Simulation summary

crystal; space group; case; theory; remark; result
third transition state in the aqueous oxidation of the Si-H bond of SiF3-H by H2O2 with F⁻; -; "3 further explicit waters, etchant at 1 mol/L, its parts already together, multistep oxidation; at this point: Si-O breaks"; ωB97M-V/SMD//B3LYP-D4; -; "Si-H Wiberg bond order (bond to the leaving group) 0.79; intrinsic atomic orbital charge on the central Si 1.76 e; intrinsic atomic orbital charge on the leaving H -0.25 e"
α-Al2O3; R-3c; C on Al's site next to Zn on Al's site, in its lowest form at each charge; HSE06; "the supercell may bias an open shell's anisotropy; not checked against measurements"; "slope of the formation energy with tensile biaxial strain in the (001) plane (charge -1, Fermi level at the valence band top) -97 meV/%; slope of the formation energy with tensile strain under uniaxial stress along [100] (charge -1, Fermi level at the valence band top, minimum over orientations) -42 meV/%; slope of the formation energy with tensile strain under uniaxial stress along [100] (charge -1, Fermi level at the valence band top, maximum over orientations) -19 meV/%"
amorphous gallium zinc oxide with an atomic Ga:Zn ratio of 5:1; -; "O atom (bonded to 3 Ga; 2.67 Å from the defect) at an O vacancy (charge 0; the missing O was bonded to 2 Ga and 1 Zn; nearest metals Ga at 1.6 Å, Ga at 1.7 Å, Zn at 2.6 Å, Ga at 3.0 Å and Ga at 3.3 Å)"; r2SCAN; "not checked against measurements; a learned potential made the glass; with the core hole its sign may differ"; "initial-state O 1s binding-energy shift (relative to its element's mean in the defect-free film) 0.36 eV; initial-state O 1s binding-energy shift (relative to the same atom without the defect) -0.08 eV"
GaN; -; Sc(Ga)–F(i) center, net spin 0 μB at charge +1 and 1 μB at charge 0; HSE06; "the same atoms are lower as another defect; one charge is never the lowest (negative U); from an extrapolated curve; such values missed their lab check"; "relaxation energy (charge +1, from the geometry of charge 0) 1.60 eV; relaxation energy (charge 0, from the geometry of charge +1) 3.96 eV"
adsorbate-free W (110) facet; -; intact adsorbed Si2Cl6, coverage 0.88 per nm²; r2SCAN on r2SCAN+rVV10 geometries; at best metastable, as a reacted form is lower; work function with the adsorbate 3.85 eV
MoN; Pnma, No. 62; Fe(N) defect; r2SCAN; -; "Bader charge of Fe -0.45 e; magnetic moment of Fe 0.6 μB; relaxation volume 8.4 Å³; shortest Fe-Mo distance 2.23 Å; shortest Fe-N distance 2.88 Å"
one CO molecule on free-standing monolayer 1H-MoS2, one-ring hole (three Mo plus three S columns); -; chemisorbed; r2SCAN+rVV10; one such state, which may not be the lowest; calculated gap between the filled and empty levels at Γ (in a periodic sheet of 72 atoms) 0.39 eV
*Si3H8 + *Br → *SiH3SiH2SiH2 + *HBr on ScSi(010) (Sc/Si-terminated, cell axes c < a < b); -; -; r2SCAN+rVV10//rev-vdW-DF2; "the same calculation in rev-vdW-DF2 missed its lab check; no saddle, and the path may rise further"; energy of the proposed path's top above the separately adsorbed reactants 3.18 eV
Hf0.5Zr0.5O2:Y,P (6.25 and 6.25 cat%, respectively) in the monoclinic P21/c phase; -; stress-free, one quasi-random Hf14Zr14Y2P2O64 cell; r2SCAN+rVV10; -; "effective coordination number of Y 6.0; mean bond length of Y 2.235 Å; effective coordination number of Hf 6.4; mean bond length of Hf 2.114 Å; effective coordination number of Zr 6.5; mean bond length of Zr 2.135 Å"
Si(100)-(2×1), with one F on each dimer atom; -; "etch step (*Si)SnF3 → *SiF + SnF2(g) (SnF2 leaving; once the site has reacted with 2 F2; Sn in place of the reacting Si atom), 1.18 nm² cell"; HSE06-D3(BJ)//r2SCAN+rVV10; "not checked against measurements; may include the relief of strain in an etched pit"; reaction energy (to the adsorbed products, before desorption) -0.81 eV
the reaction CH3C(CH)O* + O* → CH3C(C)O* + OH* on Pt(111); -; -; optB88-vdW//rev-vdW-DF2; not checked against measurements; reaction energy (each species adsorbed separately) -0.10 eV
amorphous gallium zinc oxide with an atomic Ga:Zn ratio of 2:1; -; "Ga atom (neighbours O at 1.82, 1.84, 1.90 and 1.94 Å; nearest metal Zn at 2.84 Å; 3.3 Å from the defect) at interstitial H (charge +1; as a hydroxyl; nearest metals Ga at 2.3 Å, Ga at 2.6 Å, Ga at 2.7 Å, Ga at 3.1 Å and Ga at 3.3 Å)"; LAK on r2SCAN geometries; "such values missed their lab check; a learned potential made the glass; includes a lasting rearrangement of the glass"; "quadrupole coupling C_Q of ⁷¹Ga 24.8 MHz; field-gradient asymmetry η 0.83"